a freestanding (001)-oriented HfO2 thin film 3 cation layers thick, cut from the ferroelectric orthorhombic Pca2_1 phase (polar direction c, 26 Å² surface cell with 1 F⁻ attached to the positive face and 1 O exchanged for F on the negative face) was studied in r²SCAN+rVV10 (remark: not checked against measurements), where its percent change in the distance between cation planes 1 and 2 with respect to the bulk (counting from the positively polarized surface) equals -5.3 % and its percent change in the distance between cation planes 2 and 3 with respect to the bulk (counting from the positively polarized surface) equals -1.8 %.